Calculated properties

Compound & Space group & Functional & Result \\
\hline
MoGe$_2$P$_6$ & P$\bar{1}$, No. 2 & r2SCAN+rVV10 & mean atomic volume 17.6 Å³/atom \\
Au$_4$ZrO$_4$ & Immm, No. 71 & r2SCAN meta-GGA & formation energy from the elements -1.10 eV/atom \\
Ca$_6$ZrSi$_4$ & P$\bar{4}$3m, No. 215 & r2SCAN meta-GGA & formation energy from the elements -0.37 eV/atom \\
CuBe2GaSe4 & I-4 & derived from r2SCAN and from the RPA on formation and cohesion (on r2SCAN's orbitals) & discrepancy in energy of formation between the random-phase approximation and the exchange-correlation functional 0.08 eV/atom \\
LiPt$_2$Al & P4/mmm, No. 123 & r2SCAN meta-GGA & mean atomic volume 13.4 Å³/atom \\
Li$_{14}$MgF$_{16}$ & I4/mmm, No. 139 & HSE06 hybrid DFT & computed energy band gap 11.05 eV \\
NiZrSe$_5$ & Pmn2$_1$, No. 31 & r2SCAN+rVV10 & formation energy from the elements -0.82 eV/atom \\
Na$_4$CdOF$_4$ & P4/mmm, No. 123 & r2SCAN meta-GGA & mean atomic volume 12.3 Å³/atom \\